Compound; Symmetry; Case; Theory; Remark; Result
ordered In0.5Ga0.5S; C2/c; -; HISS; -; calculated E_gap 1.30 eV
Mg5Sn2; Ibam; (110) facet, 13.1 Å thick; PET-OMat-S (machine-learned potential); -; specific surface energy 0.47 J/m²
ordered Sn0.25Ge0.75; R3m; (11-20) facet, 6.3 Å slab, dangling bonds saturated with H; DFT (LDA); -; E_vac − E_CBM 3.62 eV
La3SbO3; C2/m; Sb-site Ge (GeSb), x_Ge = 25%; TM; doubtful; "net spin magnetization integrated over the cell 0.337 μ_B; max. atomic spin moment ms 0.063 μ_B"